## TiC-gated stack of 2.8-nm-thick HfO2 on 0.6-nm-thick SiO2 with 3 atoms removed from the oxygen plane and 4 from the contact plane
VASP (PBE) results
threshold voltage: 0.852 V
log10 of the gate leakage: -13.2 A/cm²
channel charge: 0.0016 10¹²/cm²
effective work function: 5.07 eV

## TiN-gated stack (high-k: 1.8 nm HfO2, IL: 0.5 nm SiO2) incorporating 3 N (O plane) and 4 W (contact plane)
Our DFT code (PBE) results
threshold voltage: 0.177 V
channel charge: 9.79 10¹²/cm²
effective work function: 4.37 eV
work of separation: 6.73 J/m²

## HfN/HfO2 (2.3 nm)/SiO2 (0.7 nm) gate stack with 1 Al in the cap plane, 3 vacancies in the oxygen plane, 4 vacancies in the contact plane and 2 O in the second plane
Our DFT code (LDA) results
threshold voltage: -0.203 V
log10 of the gate leakage: -3.74 A/cm²
effective work function: 4.01 eV
work of separation: 7.63 J/m²

## 2.8 nm HfO2 film on 0.4 nm SiO2 with a top electrode of WC and 1 N in the oxygen atomic layer
Our DFT code (LDA) results
threshold voltage: 0.386 V
log10 of the gate leakage: -7.20 A/cm²
channel charge: 5.00 10¹²/cm²
effective work function: 4.59 eV
work of separation: 4.53 J/m²

## NbN on 1.4 nm HfO2 and 0.8 nm SiO2, oxygen plane with 3 N, contact plane with 2 Hf and 2 Ti, second plane with 4 C
Our DFT code (r2SCAN) results
threshold voltage: -0.438 V
effective work function: 3.77 eV

## TaC-gated stack (high-k: 2.5 nm HfO2, IL: 0.5 nm SiO2) incorporating 3 N (O plane) and 2 Hf (contact plane)
Our DFT code (LDA) results
threshold voltage: -0.0736 V
log10 of the gate leakage: -4.10 A/cm²
effective work function: 4.13 eV
work of separation: 7.81 J/m²

## NbC on 2.15 nm HfO2 and 0.4 nm SiO2, cap plane with 1 Al and 2 Zr, oxygen plane with 3 vacant, contact plane with 4 vacant, second plane with 2 N
drift-diffusion with the PBEsol/HSE06 barrier results
threshold voltage: 0.629 V
channel charge: 1.38 10¹²/cm²

## ZrN/HfO2 (1.8 nm)/SiO2 (0.7 nm) gate stack with 1 Zr in the cap plane, 3 vacancies in the oxygen plane, 4 vacancies in the contact plane and 1 C in the second plane
Our DFT code (PBE) results
threshold voltage: 0.0604 V
log10 of the gate leakage: -2.85 A/cm²
effective work function: 4.26 eV
work of separation: 8.36 J/m²